compound, case, method, remark, result
a Si dangling bond (backed by three Si) near the interface of Al2O3 on Si(001), "0.9 Å into the Si from interface 1, the upper (001) face of Si against Al2O3, total charge 0, reaction: Si-H + NH3 → Si-NH2 + H2", HISS, one path at one site in one model; an end point may not be fully relaxed; the path dips below its start; not checked against measurements, "energy of the reaction's starting structure, taking the isolated uncharged passivated site plus NH3 in vacuum as zero 0.91 eV"
free-standing wurtzite (P6_3mc) GaN(0001) slab with 7 cation layers, "2×2 cell, with 3 × (OH⁻ added on the positive face and H⁺ added on the negative face), doped with 1 In for Ga per 35 Å² cell, dopants in the outermost cation layer at the polarization's positive face", LDA on r²SCAN+rVV10 geometries, not checked against measurements; sensitive to the arrangement of H, change in E_vac(positive polar face) − E_vac(negative polar face) due to doping 0.10 eV
amorphous HfO2 with 6.7 OH per nm², "C atom (bonded to 3 H and C; one of 2 alike) of intact adsorbed acetylacetone (enol), coverage 0.84 per nm²", HSE06 ΔSCF on r²SCAN+rVV10 geometries, "not checked against measurements; one small patch, and a learned potential made the glass", "C 1s chemical shift relative to C bonded to 3 H and C in gas-phase Hacac, mean of 2 such atoms -1.06 eV"
"O adsorbed on clean Ag(100), coverage 0.8 nm⁻²", 1.33 nm² cell, rev-vdW-DF2//r²SCAN+rVV10, r2SCAN+rVV10 missed its lab check on level shifts, work function (WF) 4.68 eV; ΔΦ relative to the unmodified surface 0.15 eV